{"compound": "HfZrOsCo", "space_group": "F-43m", "method": "WC", "net magnetic moment [μB per atom]": 0.25}